First-principles data

compound  symmetry  system  functional  remark  result
Al$_{0.75}$Sc$_{0.25}$N, layered hexagonal, buckling suppressed by constraint, Y dopant on 8.33% of cation sites  -  clamped to the wurtzite phase's (0001) plane at +3% biaxial strain, one quasi-random Al32Sc12Y4N48 cell  r2SCAN  not checked against measurements  energy relative to the wurtzite film 120.6 meV per formula unit
single Mo adatom on α-cristobalite SiO2(101) with 4.9 F per nm²  -  unreacted with the surface  PBEsol  the same calculation in r2SCAN+rVV10 missed its lab check; rests on an intact structure that is metastable against reacting with the surface  binding energy against the free atom (positive if bound) 0.06 eV
the gas-phase dissociative ionization e⁻ + ZnCl(OPh) → ZnCl⁺ + OPh + 2 e⁻  -  -  ωB97M-V//ωB97X-D3(BJ)  not checked against measurements  thermochemical threshold energy at 0 K 11.75 eV
amorphous In-Zn oxide (In:Zn = 1:5)  -  Zn atom (neighbours O at 1.93, 1.93 and 2.02 Å; nearest metal Zn at 2.74 Å; 1.94 Å from the defect) at an O vacancy (charge +1; the missing O was bonded to 4 Zn; nearest metals Zn at 1.9 Å, Zn at 1.9 Å, Zn at 2.0 Å, Zn at 2.1 Å and Zn at 3.5 Å)  HSE06 on r2SCAN geometries  not checked against measurements; a learned potential made the glass; it may ionize in a larger cell; the isotropic part lacks core polarization; this form is never the stable one in HSE06  isotropic ⁶⁷Zn hyperfine coupling 157 MHz; principal ⁶⁷Zn hyperfine value (smallest in size) 147 MHz; principal ⁶⁷Zn hyperfine value (middle in size) 150 MHz; principal ⁶⁷Zn hyperfine value (largest in size) 173 MHz
one Hf atom on free-standing monolayer h-BN with a four-atom hole (one N and its three neighbours) whose 6 rim atoms each carry one H  -  -  r2SCAN+rVV10  this method missed its lab check; a lower state that displaces an atom of the sheet isn't counted  binding energy (at its deepest site, against the free atom, positive if bound) 0.97 eV; energy relative to bulk Hf (at its deepest site) 5.71 eV; energy relative to an adatom on the pristine sheet (at its deepest site) -0.11 eV
amorphous Al2O3 with 7.2 OH per nm², carrying the product of O-H* + RuO4 → O-RuO3(OH)*  -  H2 adsorbed, 1.11 nm² cell  transition-state theory on HSE06-D3(BJ)//r2SCAN+rVV10  not checked against measurements; its electronic state is in doubt; one patch of a glass that a learned potential made; the slab has a lower form  Arrhenius activation energy of molecular desorption (250 °C) 0.04 eV; log10 of the rate constant of molecular desorption in s⁻¹ (150 °C) 12.5; log10 of the rate constant of molecular desorption in s⁻¹ (250 °C) 12.6; log10 of the rate constant of molecular desorption in s⁻¹ (350 °C) 12.7; log10 of the rate constant of molecular desorption in s⁻¹ (450 °C) 12.7
the reaction cyclo[CH(O)CHCHCHCHCH]* → C6H6* + O* on Ir(111)  -  -  harmonic transition-state theory on RPBE//rev-vdW-DF2  -  log10 of the forward rate constant in s⁻¹ (200 °C) -1.0; log10 of the forward rate constant in s⁻¹ (300 °C) 1.5; log10 of the forward rate constant in s⁻¹ (400 °C) 3.3; log10 of the backward rate constant in s⁻¹ (300 °C, per site at unit coverages) -2.8
monolayer CuInP$_2$S$_6$ in the CuInP$_2$S$_6$-type structure  -  relaxed from a polar start, dipole pointing up  r2SCAN+rVV10  this method missed its lab check; another form is lower than the polar one  height of the mobile cation above the layer's middle 1.361 Å
amorphous In-Ga-Zn oxide (In:Ga:Zn = 2:1:2)  -  In atom (bonded to 5 O; 3.79 Å from the defect) at interstitial H (charge +1; as a hydroxyl; nearest metals Zn at 2.4 Å, In at 2.5 Å, Ga at 2.5 Å, Ga at 2.5 Å and Zn at 2.6 Å)  LAK on r2SCAN geometries  such values missed their lab check, which had only other elements; a learned potential made the glass  quadrupole coupling C_Q of ¹¹⁵In 107 MHz
third transition state in the aqueous cleavage of the Ta-O bond of TaO(OH)2-OTaO(OH)2 (a cluster model of Ta2O5) by H2O2 (keeping its O-O bond)  -  3 further explicit waters, etchant at 1 mol/L, a path on which the metal first binds the new group; at this point: Ta-O forms and H transfer  ωB97M-V/SMD//B3LYP-D4  -  Ta-O Wiberg bond order (bond to the leaving group) 0.96; intrinsic atomic orbital charge on the central Ta 2.01 e; intrinsic atomic orbital charge on the leaving O -0.81 e; Ta-O Wiberg bond order (forming bond) 0.23
atomic H adsorbed on Ru(0001) precovered with 1.3 (EtCp) per nm²  -  1.59 nm² cell  r2SCAN+rVV10//rev-vdW-DF2  the same calculation in rev-vdW-DF2 missed its lab check on clean surfaces  formation energy (against H2(g)) -0.71 eV
bare W(110) slab  -  reaction MoCl5 → MoCl4* + Cl* at a full inhibitor layer of methanethiol (bound by MeSH → CH3S* + ½ H2; 8.1 per nm²), less one molecule per cell,, 1.48 nm² cell  r2SCAN+rVV10  not checked against measurements; the reference layer relaxed to a lower form  transition-state energy (relative to the separated reactants) -1.48 eV; shift of the transition-state energy by the inhibitor (inhibited less uninhibited surface, each at its best site) 5.28 eV
zinc-blende SiC  -  O$_{C}$–O$_{C}$ center, in its lowest form at each charge  DD-r2SCAN  the pair may not be bound; not checked against measurements  relaxation volume (charge +4, Fermi level at the valence band top) -0.9 Å³; relaxation volume (charge +4, Fermi level at the conduction band bottom) -2.1 Å³; slope of the formation energy with tensile biaxial strain in the (001) plane (charge +4, Fermi level at the valence band top, minimum over orientations) 1 meV/%; slope of the formation energy with tensile biaxial strain in the (001) plane (charge +4, Fermi level at the valence band top, maximum over orientations) 27 meV/%; slope of the formation energy with tensile strain under uniaxial stress along [110] (charge +4, Fermi level at the valence band top, minimum over orientations) -26 meV/%; slope of the formation energy with tensile strain under uniaxial stress along [110] (charge +4, Fermi level at the valence band top, maximum over orientations) 27 meV/%
Rh  #225  suspended (111)-oriented film, 0.66 nm in thickness,, 3 atomic layers, with 8 N atoms/nm² adsorbed in an ordered layer on the top face, 300 K, current along [1-21]  r2SCAN  not checked against measurements; magnetic here, unlike the bulk, perhaps spuriously; functionals differ widely on its moments; the adsorbed layer is unstable against desorbing as molecules  ballistic conductance per width (Fermi level shifted by -0.2 eV) 12.5 G₀/nm; ballistic conductance per width (Fermi level shifted by -0.1 eV) 12.2 G₀/nm; ballistic conductance per width (Fermi level shifted by +0.1 eV) 11.4 G₀/nm; ballistic conductance per width (Fermi level shifted by +0.2 eV) 11.7 G₀/nm
H$_2$O_ads → OH_ads + H_ads on silicon-terminated NbSi$_2$(10$\bar{1}$2)  -  -  rev-vdW-DF2  this method missed its lab check; a lower path, on which other bonds change too, may exist  activation barrier from the adsorbed reactant 0.60 eV; energy of the transition state relative to the gas-phase reactant 0.13 eV
Pt  #225  in shear on (111) along [1-10], other stresses relaxed  RPBE  not checked against measurements; so low a stress is rough, and there may be a later peak; sensitive to the electronic smearing  engineering shear strain at the peak stress 5.2 %
reaction of NH$_2$OH, via its O atom, with the SiO$_2$ cluster model Si(OH)$_3$-OSiH$_3$ that breaks the Si–O bond in aqueous solution  -  3 further explicit waters, etchant at 1 mol/L, associative path  ωB97M-V/SMD//B3LYP-D4  this method missed its lab check  electronic energy of the reactant complex relative to the separated reactants -51.5 kJ/mol; electronic energy of the first transition state relative to the separated reactants (Si-O forms) -19.9 kJ/mol; electronic energy of the first intermediate relative to the separated reactants (adduct) -41.8 kJ/mol; electronic energy of the second transition state relative to the separated reactants (H transfer) 19.1 kJ/mol; electronic energy of the second intermediate relative to the separated reactants (adduct) 16.1 kJ/mol; electronic energy of the third transition state relative to the separated reactants (Si-O breaks) 14.7 kJ/mol
ordinary bond between two Si atoms near the boundary between SiO$_2$ and Si$_{0.75}$Ge$_{0.25}$(001) epitaxially strained to Si  -  1.6 Å into the Si0.75Ge0.25 from interface 1, total charge 0, reaction: among the atoms of Si-Si + H2O, a step that breaks Si-Si and O-H and forms Si-O, Si-H and Si-O  HSE06  one path at one site in one model; not checked against measurements  reaction energy (final less initial state) 0.31 eV
gas-phase ion-pair process e⁻ + S(NH$_2$)$_2$ → H$_2$NS⁺ + NH$_2$⁻ + e⁻  -  -  PBE0-D3(BJ)//ωB97X-D3(BJ)  not checked against measurements  thermochemical threshold energy at 0 K 10.81 eV
isolated Co⁰–Zr⁰ atom pair  -  lowest electronic state found, head-on collision, by centre-of-mass energy  scalar-relativistic r2SCAN  not checked against measurements; r2SCAN's free Co atom has a configuration that isn't the lowest in CCSD(T); r2SCAN's free Zr atom has a configuration that isn't the lowest in CCSD(T)  distance of closest approach (at 1 eV) 1.548 Å; distance of closest approach (at 3 eV) 1.491 Å; distance of closest approach (at 10 eV) 1.371 Å; distance of closest approach (at 30 eV) 1.208 Å; distance of closest approach (at 100 eV) 0.993 Å
isolated C⁰–Ge⁰ atom pair  -  lowest electronic state found, relative to the separate atoms  scalar-relativistic Hartree-Fock  not checked against measurements  interaction energy (0.125 Å apart) 9197.6 eV; interaction energy (0.15 Å apart) 6632.3 eV; interaction energy (0.2 Å apart) 3761.9 eV; interaction energy (0.25 Å apart) 2347.5 eV; interaction energy (0.3 Å apart) 1582.4 eV; interaction energy (0.35 Å apart) 1119.8 eV
In$_2$PtCa  #63  r2SCAN structure, axes a < c < b  r2SCAN + Boltzmann transport with a constant relaxation time  this method missed its lab check on Hall coefficients for a constant mean free path  ordinary weak-field Hall coefficient at 295 K (negative if electron-like) (field along a) -0.005 ×10⁻¹⁰ m³/C; ordinary weak-field Hall coefficient at 295 K (negative if electron-like) (field along b) 2.20 ×10⁻¹⁰ m³/C; ordinary weak-field Hall coefficient at 295 K (negative if electron-like) (field along c) -0.029 ×10⁻¹⁰ m³/C; ordinary weak-field Hall coefficient at 295 K (negative if electron-like) (averaged over directions) 0.723 ×10⁻¹⁰ m³/C
W(OH)* → W* + OH* on Si-terminated WSi$_2$(112) in its tetragonal structure  -  -  optB88-vdW//rev-vdW-DF2  the same calculation in rev-vdW-DF2 missed its lab check  activation barrier from the adsorbed reactant 1.73 eV
GaN  #186  I2-type BSF on (0001), under 3% tensile strain along the plane's normal, counting the work against that constant stress  r2SCAN  not checked against measurements  fault energy 43.6 mJ/m²